First-principles data

[r2SCAN meta-GGA] Al in Fm-3m, #225, under uniaxial tension along [221], all other stress components relaxed: Young's modulus (at small strain) = 121 GPa